Simulation summary

| formula | space group | functional | result |
|---|---|---|---|
| CoNi3In4 | Im-3m | r²SCAN | volume 15.2 Å³/atom |
| CoAgCu3 | R3m | PBEsol | polycrystalline transverse sound velocity 2.508 km/s; Θ_D (elastic) 362.4 K |